| crystal | system | theory | remark | net Bader charge of the cobalt atom in the ground state [e] | final-state Bader charge of Co, including the core-hole charge [e] | increase in the adsorbate's Bader electron population with the core hole (an overestimate of the charge transfer) |
|---|---|---|---|---|---|---|
| bare RuAl (110) substrate | Co atom (bonded to 5 C and Co) of intact adsorbed dicobalt hexacarbonyl tert-butylacetylene, adsorbed at an areal density of 1.00/nm² | r2SCAN on r2SCAN+rVV10 geometries | at best metastable, as a reacted form is lower | 0.55 | 0.39 | 0.86 |